Computed values

Ta3WMo3 in R3m, Sc substituting for Ta (site 3 of 3), under -2.25% of biaxial strain in the (0001) plane, 1 in 12 by rev-vdW-DF2 => electronic density of states near the Fermi level (within about 0.4 eV) 0.553 states/eV per atom
titanium molybdenum sulfide TiMoS4 in #187, chlorine substituting for sulfur (Cl(S)) (next to 3 Mo), with 25% chlorine by PBE+D3(BJ) (remark: doubtful) => electronic density of states near the Fermi level (within about 0.4 eV) 0.600 states/eV per atom
Ge6Si5C in #156, neutral vacant germanium site (Va(Ge)) (site 2 of 6), 36-atom supercell by GGA-PBE => electronic density of states near the Fermi level (within about 0.4 eV) 0.187 states/eV per atom
damiaoite (PtIn2), gold substituting for platinum (Au(Pt)), site fraction 1/8 by GGA-PBE => electronic density of states near the Fermi level (within about 0.4 eV) 0.414 states/eV per atom
ordered Hf0.5Zr2.5N2 in #6 by GGA-PBE => electronic density of states near the Fermi level (within about 0.4 eV) 0.502 states/eV per atom, enthalpy of mixing ΔH_mix from the R-3m end members Hf3N2 and Zr3N2 -1.907 meV atom⁻¹
Ti2HfCN2 in #164, tungsten substituting for hafnium (W(Hf)), site fraction 1/4 by vdW-DF => electronic density of states near the Fermi level (within about 0.4 eV) 0.327 states/eV per atom
Zr-Sc-Hg compound ZrScHg6 in #187 by r2SCAN meta-GGA => electronic density of states near the Fermi level (within about 0.4 eV) 0.502 states/eV per atom
hafnium zirconium palladium silicide Hf3Zr3Pd2Si8 in #6 by r2SCAN meta-GGA => electronic density of states near the Fermi level (within about 0.4 eV) 0.361 states/eV per atom